First-principles data

Compound; Symmetry; Case; Theory; Remark; me* [m_e]
AlInAuCuTe₄; I4̄; -; HSE06; -; 0.09
SrCsSbBr₆; P312; -; PBEsol; -; 1.07
Li2Sr2AsP; Pmc21; -; mTASK; -; 0.53
NiO₂; R3̄m; -; LAK; -; 0.90
PdCs₂H₂; Pnnm; -; mTASK; -; 0.86
BaCuO4; P-1; -; PBEsol; doubtful; 2.21
GaYI₄; C2/m; two-dimensional (2D) nanosheet, 2 layers; TASK; doubtful: the result may have an error that comes from the set-up or the analysis; 0.79
ordered BiAl₀.₇₅Ga₀.₂₅O₃; P2; -; r²SCAN; -; 0.38
PtNiNa₄Se₄; Cm; -; LDA; doubtful: the gap is so narrow that the bands may be inverted; 0.63
Zn4C4PN7; P1; -; PBEsol; -; 1.29
ScLiNaSbS₄; P2/m; -; LDA (VWN); -; 0.75
Rb5Cl4I; I4/mmm; -; WC; -; 0.41
RbGeSbBr₆; P312; -; r²SCAN; -; 0.67
Cs4Ca2Cl4IBr3; Amm2; -; HSE06; -; 0.38
NiMg₆O₈; Fm3̄m; -; SCAN; -; 0.99
Cs2KMoBr6; Fm-3m; -; optPBE-vdW; doubtful; 1.92
Al₂S₂Se; C2/m; -; r2SCAN+D4; -; 0.64
ordered RbKZnSi₀.₅Ge₀.₅; Amm2; -; r²SCAN; -; 0.92
AlAuS₂; P4₂/m; -; PBEsol; -; 0.51
ordered Rb₀.₅K₀.₅Cl; Fm3̄m; -; LDA; -; 0.37
ordered Rb₀.₅K₀.₅Ba₂BiO₅; C2/m; -; TASK; -; 1.18
SrYCuS3; P21/m; -; r²SCAN; doubtful; 0.54
Sr4Zn3F14; P-62m; -; PBEsol; -; 0.55
ordered Cs₂PbCl₂I₀.₅Br₁.₅; Amm2; -; r²SCAN; -; 0.34